First-principles data

## Sc₂CuAgO₄ (P2/m)
BLYP results
remark: doubtful: it includes the strain energy of another functional's geometry
mixing enthalpy with respect to R-3m ScCuO₂ and R-3m ScAgO₂: 15.52 meV/atom